DFT results

MgAl2GeN4 in I-42m, tetragonal / r²SCAN / thermal expansion contribution to the band gap temperature coefficient at 300 K -0.10 meV/K / lattice expansion contribution to the zero-point renormalization of the band gap -70 meV / thermal expansion (TE) correction to the static-lattice bandgap at 300 K -82 meV
pyrochlore Y2Ge2O7 in Fd-3m / r²SCAN / position of the strongest infrared absorption band 402 1/cm / IIR of the strongest band 5324 km/mol / combined IR intensity of all vibrational modes 9381 km/mol / highest longitudinal-optic (LO) polar mode frequency 711 1/cm